Calculated properties

With r2SCAN+U, we obtain for Ba2FeScO5 [P2_1/m, no. 11] (600 K) a cubic force at classical thermal amplitudes (% of harmonic) of 24, a percent 4-phonon contribution to τ⁻¹ of heat-carrying phonons of 17 and a tunnelling contribution as a percentage of thermal conductivity of 37.
With r2SCAN meta-GGA, we obtain for BaCa4Co2N4 [P4/ncc, no. 130] (600 K) a cubic force at classical thermal amplitudes (% of harmonic) of 28, a percent 4-phonon contribution to τ⁻¹ of heat-carrying phonons of 9 and a tunnelling contribution as a percentage of thermal conductivity of 22.